Calculated properties

When bis(tert-butylimido)bis(dimethylamido)molybdenum adsorbed on a full inhibitor layer of trimethoxy(propyl)silane (bound by Si(nPr)(OMe)3 → SiC5H13O2* + CH2O* + ½ H2; 2.0 per nm²), less one molecule per cell, on Mo(110) (clean surface) (1.54 nm² cell) is calculated with r2SCAN+rVV10 (remark: not checked against measurements; it binds more strongly between the inhibitors), the E_ads of the molecule (negative = bound) is -1.23 eV. When the reaction Si-O + H2O → Si-OH + H-O of one molecule with one Si-O bond in densified a-SiO₂ (at one 1.64 Å bond picked for a low product, with the attacked Si bonded to 4 O, and the leaving O to 2 Si at an angle of 123° to the bond, with the molecule beside it, before it reacts) is calculated with r2SCAN+rVV10 (remark: the glass is a bond-switching model), the internuclear distance r between the attacked silicon and the leaving oxygen is 1.67 Å, the interatomic distance from the attacked Si center to the O of the reacting molecule is 1.87 Å, the O(molecule)–H(transferred) distance is 0.99 Å and the O···H distance (leaving atom to transferred atom) is 3.16 Å. When the reaction ScCp2Cl* + Al* → ScCp2* + AlCl* on Al/Sc-terminated Al3Sc(111) is calculated with rev-vdW-DF2 (remark: this method puts whole depositions too far uphill), the ΔrE for separately adsorbed species is 0.07 eV. When P21/c ZrO₂ co-doped with 6.25% Al and 6.25% Ga on the cation sublattice, charge-compensated by vacancies on 3.12% of O sites (stress-free, one quasi-random Zr28Al2Ga2O62 cell) is calculated with DFT (r2SCAN) (remark: not checked against measurements), the shortest pseudocubic lattice parameter is 5.123 Å, the intermediate pseudocubic lattice parameter is 5.166 Å and the largest pseudocubic lattice parameter is 5.317 Å. When the reaction [C5H9O2]* + Hf(NMe2)4 → NMe2* + [C5H9O2]Hf(NMe2)3* (Hf(NMe2)4 = tetrakis(dimethylamido)hafnium) at a full inhibitor layer of pivalic acid (bound by tBuCOOH + OH* → C5H9O2* + H2O; 3.3 per nm²), less one molecule per cell, on amorphous HfO2 with 6.7 OH per nm² (1.19 nm² cell) is calculated with r2SCAN+rVV10 (remark: not checked against measurements; in the adsorbed product the ligand only bridges to the surface; one patch of a glass that a learned potential made), the energy change of reaction from isolated reactants to adsorbed products is -0.54 eV. When CH₂C* → CHC* + H* on Rh(111) is calculated with RPBE//rev-vdW-DF2, the activation energy (Ea) relative to the adsorbed reactant state is 1.34 eV. When the etch step (*N)2(*NH)SiF + COF2(g) → (*N)2SiF2 + *NH(COF) (COF2 breaking the Si-N back bond (to *NH)) on NH₂/NH-terminated β-Si₃N₄(0001) (6.0 and 6.0 nm⁻², respectively) (1.50 nm² cell) is calculated with ωB97M-V//r2SCAN+rVV10 (remark: r2SCAN+rVV10 missed its lab check on barriers), the activation barrier relative to the adsorbed state is 2.59 eV, the transition-state energy relative to the separated reactants is 2.23 eV, the reverse activation barrier, Ea,rev is 0.54 eV and the Ea,overall (largest rise from any state to a later one) is 2.59 eV. We ran transition-state theory on r2SCAN+rVV10 on tricarbonyl(trimethylenemethane)ruthenium adsorbed on a full inhibitor layer of butanethiol (bound by BuSH → C4H9* + S* + ½ H2; 2.7 per nm²) on bare W(110) (1.48 nm² cell) (remark: not checked against measurements; with estimated vibrations) and found that its molecular desorption activation energy from the local Arrhenius slope at 250 °C is 0.48 eV, its log10 of the desorption prefactor of the molecularly adsorbed species in s⁻¹ at 250 °C is 17.6, its log10(k_des/s⁻¹) for molecular desorption at 150 °C is 11.8 and its log10(k_des/s⁻¹) for molecular desorption at 250 °C is 12.9. We ran rev-vdW-DF2 on Ni(iPr-dad)2 adsorbed on Ni-terminated δ-Ni2Si(100) (axes b < a < c) (iPr-dad: 1,4-diisopropyl-1,4-diazabutadiene) (remark: this method missed its lab check) and found that its energy of adsorption (negative = exothermic) is -2.17 eV and its E_f (vs. Ni(s), CH₄(g), NH₃(g), H₂(g)) is 13.58 eV. We ran DFT (r2SCAN) on an In atom (bonded to 6 O; to 5 O without the defect; 3.29 Å from the defect) at interstitial H (charge -1; as a hydroxyl; nearest metals In at 2.6 Å, In at 2.7 Å, In at 2.7 Å, In at 2.8 Å and In at 2.9 Å) in In₂O₃ in the amorphous state (remark: not checked against measurements; a learned potential made the glass; it may ionize in a larger cell; metals trap two of the electrons, and in HSE06 such forms are almost never as stable as charge +1; without the cell's charged background, about 0.2 eV higher per unit of positive charge; with the core hole its sign may differ) and found that its ΔEB(In 1s, initial state) with respect to the pristine-film In average is -0.16 eV and its initial-state In 1s core-level binding energy shift relative to the same atom in the defect-free structure is -0.21 eV. We ran HSE06 on r2SCAN geometries on an O atom (bonded to 2 In, 1 Ga and 1 Zn; 2.79 Å from the defect) at interstitial H (charge -1; as a hydroxyl; nearest metals In at 2.5 Å, In at 2.7 Å, Zn at 2.8 Å, In at 2.8 Å and In at 3.1 Å) in low-density a-InGaZnO₄ model with ρ = 5.24 g·cm⁻³ (remark: such values missed their lab check; a learned potential made the glass; metals trap two of the electrons, and in HSE06 such forms are almost never as stable as charge +1; includes a lasting rearrangement of the glass) and found that its C_Q (e²qQ/h) of ¹⁷O is 2.87 MHz. When free-standing monolayer WSSe (Janus 2H) is calculated with hybrid DFT (HSE06), the calculated band gap energy is 2.24 eV. We ran ωB97M-V/SMD//B3LYP-D4 with no outer waters on the aqueous conversion of [Cu(H2O)4]⁺ (tetrahedral, singlet) to [Cu(H2O)3]⁺ (T-shaped, singlet) (balanced by liquid water) (remark: not checked against measurements) and found that its Gibbs energy change under standard-state conditions at 25 °C is -3.2 kJ/mol. We ran ωB97M-V/C-PCM//B3LYP-D4 on aqueous-phase Si–N bond scission by F⁻/NH₄⁺ in the SiN_x model cluster Si(NH₂)₂F-NHSiH₃ (3 further explicit waters, etchant at 1 mol/L, its parts already together, associative path) (remark: this method missed its lab check) and found that its ΔG of the product complex vs. separated reactants (25 °C) is -63.7 kJ/mol. We ran r2SCAN + spin-orbit coupling on KAg2 (P63/mmc) (r2SCAN structure) and found that its ballistic conductance per unit area across the (0001) plane is 0.299 ×10¹⁵ S/m², its ballistic conductance per unit area across the (101̄0) plane is 0.346 ×10¹⁵ S/m², its ballistic conductance per unit area across the (112̄0) plane is 0.358 ×10¹⁵ S/m² and its ballistic conductance per unit area across the (101̄1) plane is 0.383 ×10¹⁵ S/m². We ran transition-state theory on r2SCAN+rVV10 on the reaction C5H14NSi* + NH3 → SiMe3(NMe2) + NH2* at a full inhibitor layer of (dimethylamino)trimethylsilane (bound by SiMe3(NMe2) → SiC5H14N* + ½ H2; 1.9 per nm²) on bare Ru(0001) (1.57 nm² cell, gas at 10 Pa) (remark: this method missed its lab check on layers' densities and losses) and found that its common logarithm of k_des in s⁻¹ for the volatile product at 250 °C is 9.6 and its lg of the reactive collision probability at the surface at 250 °C is -9.5. We ran HSE06 on r2SCAN geometries on amorphous indium-gallium oxide (3:1 In:Ga) (defect-free) (remark: such values missed their lab check, which had only other elements; a learned potential made the glass) and found that its ensemble average of the mean ¹¹⁵In C_Q magnitude over 4 quenched structures is 217 MHz, its site-averaged absolute QCC (C_Q) of In-115, minimum among 4 quenched structures is 205 MHz, its site-averaged absolute QCC (C_Q) of In-115, maximum among 4 quenched structures is 231 MHz and its scatter (1σ) of the mean size of the quadrupole coupling C_Q of ¹¹⁵In (over 4 quenched samples) is 13 MHz. When the gas-phase dissociation ZnH(OEt)⁻ → Zn(OEt) + H⁻ is calculated with ωB97M-V//ωB97X-D3(BJ) (remark: not checked against measurements; the ion is at best metastable), the energy of dissociation at 0 K is 2.63 eV. We ran HISS on an O vacancy near the interface of HfO₂/SiO₂ on Si(110) (1.0 Å into the amorphous SiO2 from interface 2, the first interface of SiO2 with HfO2, at a site bonded to 2 Hf + 1 Si, Fermi level at the VBM of Si, against O2 molecules) (remark: one site in one model; not checked against measurements) and found that its formation energy (q = +1) is 5.82 eV and its formation energy (q = 0) is 5.70 eV. When rock-salt lanthanum monobismuthide (r2SCAN structure) is calculated with r2SCAN + spin-orbit coupling + Boltzmann transport with a constant mean free path (remark: not checked against measurements; without dispersion, so weakly bound layers or chains may lie too far apart), the transverse orbital magnetoresistance ratio averaged over three axes for field times mean free path of 100 T nm is 2.3 %, the transverse orbital magnetoresistance ratio averaged over three axes for field times mean free path of 1000 T nm is 110 %, the orbital Δρ∥/ρ0 averaged over three axes at Bℓ = 100 T·nm is 0.086 % and the orbital Δρ∥/ρ0 averaged over three axes at Bℓ = 1000 T·nm is 1.5 %. When the gas-phase dissociative electron attachment e⁻ + MoO(OEt) → Mo(OEt) + O⁻ is calculated with CCSD(T)//ωB97X-D3(BJ) (remark: not checked against measurements; some of this molecule's thresholds have a large triples correction), the thermochemical onset at 0 K is 5.51 eV. When tetragonal MgPt₅As (#123) (r2SCAN structure) is calculated with PBEsol + Boltzmann transport with a constant relaxation time (remark: the same calculation in r2SCAN missed its lab check on Hall coefficients for a constant mean free path), the low-field Hall coefficient R0 for H ∥ a at T = 295 K is 4.29 ×10⁻¹⁰ m³/C, the initial slope dρ_H/dB of the ordinary Hall resistivity at 295 K for B ∥ c (negative if electron-like) is 2.08 ×10⁻¹⁰ m³/C and the directional mean of the ordinary Hall coefficient for ωcτ ≪ 1 at 295 K (RH < 0 for electrons) is 3.55 ×10⁻¹⁰ m³/C. When delta-Ni₅Ga₃ (with the a axis shorter than b) is calculated with hybrid DFT (HSE06) (remark: not checked against measurements; this method has a lower state, which isn't used), the ballistic conductance per unit area across the (001) plane is 0.552 ×10¹⁵ S/m², the ballistic conductance per unit area across the (100) plane is 0.667 ×10¹⁵ S/m², the ballistic conductance per unit area across the (010) plane is 0.485 ×10¹⁵ S/m², the ballistic conductance per unit area across the (110) plane is 0.586 ×10¹⁵ S/m², the ballistic conductance per unit area across the (101) plane is 0.578 ×10¹⁵ S/m² and the ballistic conductance per unit area across the (011) plane is 0.558 ×10¹⁵ S/m². We ran DFT (r2SCAN) on tetragonal Pd₅SnSi (#123) (r2SCAN structure) and found that its ρλ along the a axis at constant λ is 30.9 ×10⁻¹⁶ Ω m², its product of bulk resistivity and electron mean free path for current along c, with constant mean free path is 26.3 ×10⁻¹⁶ Ω m² and its ρλ (constant λ, from direction-averaged σ) is 29.2 ×10⁻¹⁶ Ω m². We ran scalar-relativistic Hartree-Fock on an isolated pair of neutral B and S atoms (lowest electronic state found, head-on collision, by centre-of-mass energy) (remark: not checked against measurements) and found that its closest-approach distance at 1000 eV is 0.2838 Å and its closest-approach distance at 3000 eV is 0.1563 Å. We ran B2GP-PLYP-D3(BJ)//ωB97X-D3(BJ) on the reaction LaFCl₂(g) + e⁻ → LaCl₂⁺(g) + F⁻(g) + e⁻ (remark: not checked against measurements) and found that its thermochemical onset at 0 K is 9.27 eV. When the gas-phase oxidative addition W(CO)5 + Si2H6 → W(SiH3)2(CO)5 is calculated with r2SCAN-D4//ωB97X-D3(BJ) (remark: the same calculation in ωB97M-V missed its lab check on transition metals' reaction enthalpies; the bond is only partly broken in the product), the molar reaction enthalpy ΔrH at T = 298 K is -72.3 kJ/mol. When Cd_{Mg} in periclase (magnesium monoxide) (neutral) is calculated with PBEsol (partly with r2SCAN force constants) + T-matrix and Boltzmann transport (remark: the same calculation in r2SCAN missed its lab check), the number density of defects degrading the 300 K lattice thermal conductivity by 10% is 2.7e+19 cm^-3 and the number density of defects degrading the 300 K lattice thermal conductivity by 50% is 4.6e+20 cm^-3. We ran DFT (PBEsol) on vacancy-compensated Pb-doped Pca2₁ ZrO₂, Pb on 9.38% of cation sites and vacancies on 4.69% of O sites (stress-free, one quasi-random Zr29Pb3O61 cell) (remark: not checked against measurements) and found that its mean optical dielectric constant is 5.68. When the gas-phase reaction Al(N(CH3)2)2Cl → AlH(N(CH3)2)Cl + CH3NCH2 is calculated with transition-state theory on ωB97M-V//PBE0-D3(BJ) with Lindemann falloff (remark: this method missed its lab check on main-group rates), the base-10 logarithm of the reaction rate constant in s⁻¹ at 300 °C in N₂ at 100 Pa is -2.7. When atomic I adsorbed on Al-terminated θ-CuAl2(001) precovered with 10.9 F per nm² (1.46 nm² cell) is calculated with r2SCAN+rVV10//rev-vdW-DF2 (remark: the same calculation in rev-vdW-DF2 missed its lab check on clean surfaces; the surface itself rearranges; the layer has a lower arrangement that the search missed; the search may have missed a lower arrangement of the layer; may include a further rebuilding of the surface), the energy of adsorption (negative = exothermic) is -3.42 eV and the weakening of adsorption relative to the clean surface (positive if weaker) is -0.44 eV. When MoOCl4 adsorbed on amorphous TiO₂ surface bearing 4.1 OH groups per nm² (1.46 nm² cell) is calculated with r2SCAN+rVV10 (remark: one patch of a glass that a learned potential made), the supercell dipole moment change due to adsorption, positive when the positive end points to the vacuum is -0.18 e Å, the ZPE correction to E_ads is 0.05 eV and the entropy of adsorption in the harmonic approximation at 250 °C and 1 bar is -190 J/(mol K).